Computed values

We ran DFT-r2SCAN on Li2SiO3 in Cmc21 and found that its elastic shear modulus is 55 GPa and its Young's modulus is 135 GPa.